First-principles data

According to DFT-r2SCAN, an O vacancy holding two H (charge +2) in amorphous In-Zn oxide (In:Zn = 1:1) (remark: not checked against measurements; a learned potential made the glass; without the cell's charged background, about 0.2 eV higher per unit of positive charge; with the core hole its sign may differ; some sites aren't minima in HSE06; some sites include a lasting rearrangement of the glass) has an initial-state ΔEB(O 1s) (mean for non-hydroxyl O within 4 Å of the defect, referenced to the same atoms in the defect-free cell, averaged over 7 sites) of 0.11 eV, a lowest of 7 per-site averages of the initial-state O 1s XPS binding energy shift for non-hydroxyl oxygen within 4 Å of the defect, with respect to the same atoms in its absence of -0.01 eV and an O 1s core-level shift ΔEB in the initial-state approximation, averaged over O within 4 Å of the defect excluding hydroxyl groups and referenced to those atoms without the defect (highest value among 7 sites) of 0.17 eV. At the DFT-r2SCAN level, an O vacancy holding two H (charge +2) in amorphous 2:1:3 indium-gallium-zinc oxide (remark: not checked against measurements; a learned potential made the glass; with the core hole its sign may differ; some sites include a lasting rearrangement of the glass) shows a scatter (1σ) of the initial-state O 1s binding-energy shift among 7 sites, each averaged over the non-hydroxyl O within 4 Å of the defect, relative to the same atoms without it of 0.05 eV. At the r2SCAN+rVV10 level, the etch step *Al + *NH + HF(g) + HF(g) → *Al-F + *NH-H + HF(g) (HF splitting its H-F bond over Al and NH, with a second HF as the proton's relay) on AlN(10-10) surface with one terminal Al-F bond per top-layer Al and one terminal N-H bond per top-layer N (supercell cross-section 0.93 nm²) (remark: the saddle covers only a later part of the step) shows a Al-F distance at the transition state (a bond that the reaction forms) of 1.80 Å, a F-H distance at the transition state (a bond that the reaction forms) of 1.11 Å, a N-H distance at the transition state (a bond that the reaction forms) of 1.29 Å, a transition-state F-H bond length, shorter of the two bonds broken of 1.18 Å, a F···H distance in the TS, longer of the two bonds that break of 1.19 Å and a transition-state imaginary frequency ν‡ (lower limit) of 864 cm⁻¹. According to DFT-HSE06, Sc on Si's site in 4H-SiC [P63mc] (4H polytype, charge 0, spin 1/2, on the quasi-cubic site of Si, about Cs symmetry, nucleus: C with 4 Si at 1.90 to 1.93 Å, 3.18 Å from the atom with the most spin) has a ¹³C hyperfine A-tensor eigenvalue closest to zero of -1.01 MHz, an A(¹³C) principal value (second largest in magnitude) of -1.28 MHz, a largest-magnitude principal component of the carbon-13 HFC tensor of 9.08 MHz and a core-polarization correction to the ¹³C Fermi-contact hyperfine coupling of -3.94 MHz.